Calculations on the homogeneous gas reaction SiCl(CH3)3 + Cl → SiCl(CH2)(CH3)2 + HCl (abstraction by Cl) with ωB97X-D3(BJ) yield a length of the newly formed Cl–H bond in the second product of 1.28 Å, a Cl-H Mayer BO (bond formed, product 2) of 0.99 and a q_Hirshfeld(Cl) in product 2 of -0.13 e.